Simulation summary

Compound  Space group  System  Method  Remark  WF [eV]
(101̄0)-oriented MnIr₃Al₂ surface  P3̄m1  7.3 Å film  r²SCAN  doubtful  4.80
NbRu₃  -  film with its surfaces parallel to the (0001) planes, about 9 Å thick, with Cu for the outermost Ru  r²SCAN  -  4.51